First-principles data

Crystal  Symmetry  System  Functional  Result
ZrSiC2  P63mc  biaxially strained by +1.2% in the (0001) plane  DFT-PBEsol  a-axis lattice constant 3.325 Å; c-axis length 11.14 Å; ρ_calc 4.461 g/cc; average nearest-neighbor distance ⟨dNN⟩ 1.979 Å; smallest first-neighbour distance of silicon 1.900 Å; first-shell Si bond distance (max.) 1.999 Å
Be3HgS4  Pm  pressure: 4.5 GPa  HSE06@PBE  calculated band gap 2.82 eV